Simulation summary

Al(CH3)2I adsorbed on the Mo (321) facet
functional: RPBE//rev-vdW-DF2
remark: the same calculation in rev-vdW-DF2 missed its lab check on binding energies; some starts fell apart, so it may be short-lived
Gibbs adsorption energy within the harmonic approximation at 200 °C and 10 Pa: -0.29 eV
Gibbs adsorption energy within the harmonic approximation at 300 °C and 10 Pa: 0.01 eV
Gibbs adsorption energy within the harmonic approximation at 400 °C and 10 Pa: 0.31 eV

CH3CHO adsorbed on Ru(0001)
functional: optB88-vdW//rev-vdW-DF2
remark: the same calculation in rev-vdW-DF2 missed its lab check on binding energies
Gibbs adsorption energy within the harmonic approximation at 200 °C and 10 Pa: 0.13 eV
Gibbs adsorption energy within the harmonic approximation at 300 °C and 10 Pa: 0.40 eV
Gibbs adsorption energy within the harmonic approximation at 400 °C and 10 Pa: 0.67 eV